Task: estimate the r2SCAN+U result for YCrO₄ (yttrium chromate(V)) (I4₁/a).
Answer: lowest optical vibration at Γ 149 cm⁻¹

Task: estimate the r2SCAN+U result for LuO₃V (Pnma).
Answer: lowest optical vibration at Γ 83 cm⁻¹

Task: estimate the r2SCAN+U result for perovskite yttrium orthochromite.
Answer: lowest optical vibration at Γ 112 cm⁻¹

Task: estimate the r2SCAN+rVV10 result for CdS₄SnTl₂ (I4̄2m).
Answer: lowest optical vibration at Γ 23 cm⁻¹, highest vibration at Γ, with the longitudinal shift 366 cm⁻¹ and largest principal static permittivity 45.2